The reaction Si-O + NH3 → Si-NH2 + H-O of one molecule with one Si-O bond in borosilicate glass with an atomic ratio B:Si = 4:15 (modeled as Si30B8O72) (at one typical 1.61 Å bond of the attacked SiO4 unit, leaving O shared by 2 Si with a bond angle of 144°, transition-state values) was studied in r2SCAN+rVV10 (remark: the glass is a bond-switching model), where its imaginary wavenumber with the rest of the glass held still equals 714 cm-1, its distance from the attacked Si to the leaving O equals 2.26 Å, its distance from the attacked Si to the molecule's N equals 1.81 Å, its distance from the molecule's N to the transferred H equals 1.21 Å and its distance from the leaving O to the transferred H equals 1.26 Å.